PET-OMat-S (machine-learned potential) gives BaLa2Zr (space group P-6m2) a formation energy of 0.25 eV per atom.
r²SCAN gives CsRbAgAsCl₆ (space group F4̄3m) a formation energy of -1.39 eV per atom.
GGA-PBE predicts that Cs2HfCl3I3 (space group R3m) has a formation energy of -1.93 eV per atom.
GGA-PBE gives ordered Pt₂Si₀.₅Ge₀.₅ (space group P6̄m2) (remark: doubtful: it includes the strain energy of another functional's geometry) a formation energy of -0.30 eV per atom.